Calculated properties

PBEsol gives intermetallic AuAg₂In in P6̄m2 a bulk resistivity × MFP, c direction of 12.46 10⁻¹⁶ Ω m², a Poisson's ratio (Voigt–Reuss–Hill average) of 0.383, a speed of sound (longitudinal, polycrystalline) of 3.400 km s⁻¹, an aggregate shear-wave velocity V_S of 1.480 km s⁻¹ and an elastic-constant Debye temperature T_D of 189.3 K.
Measurements on unstrained Zn (P63/mmc) find a plasma energy of 10.01 eV. r2SCAN gives hexagonal close-packed Zn (uniaxial [112̄0] strain of +2.4%) a density of states within about 0.2 eV of the Fermi energy of 0.203 states/eV per atom, a ⟨v_F⟩ of 13.63 10⁵ m/s, a direction-averaged Drude plasma frequency of 9.143 eV and a ρ_0λ averaged over transport directions of 9.281 10⁻¹⁶ Ω m².
r2SCAN gives HfZr2CN2 in P3m1 an atomic volume of 12.2 Å3/atom.
vdW-DF-cx gives TaWC in P3m1 an atomic volume of 13.0 Å3/atom.
LDA predicts that GaBP2 in P-4m2 (+3% biaxial strain in the (001) plane) has a computed minimum vertical band gap of 0.670 eV.
PW91 predicts that TiS (titanium sulfide) in P6̄m2 has a ⟨v_F⟩ of 2.334 10⁵ m/s.
When SiC (F-43m) at ambient pressure is measured, the Young's modulus is 450 GPa (polycrystal, CVD, average of commercial grades). When SiC (cubic, F-43m) at ambient pressure is measured, the C11 is 390 GPa and the C12 is 142 GPa. When SiC (β (zincblende), F-43m) at ambient pressure is measured, the C44 is 252 GPa. When SiC (β, ZnS type, F-43m) at ambient pressure is measured, the shear modulus is 168 GPa. PBEsol gives 3C-SiC in F-43m (at 15 GPa) a shear modulus (VRH average) of 198.5 GPa, a VRH Young's modulus of 480.6 GPa, an elastic tensor component C11 of 445.8 GPa, an elastic tensor component C12 of 192.4 GPa and an elastic tensor component C44 of 268.1 GPa.
Measurements on GaP (F-43m) find a Knoop hardness of 964 kgf/mm² (zincblende), a longitudinal speed of sound of 6.32 km/s (298 K), a transverse speed of sound of 3.75 km/s and a Debye temperature of 456 K (zincblende). PET-OMAD-S (machine-learned potential) predicts that zinc-blende GaP in F4̄3m has a Vickers hardness H_V from an empirical formula of 6.812 GPa, a speed of sound (longitudinal, polycrystalline) of 5.773 km s⁻¹, an aggregate shear-wave velocity V_S of 3.294 km s⁻¹ and an elastic-constant Debye temperature T_D of 400.8 K.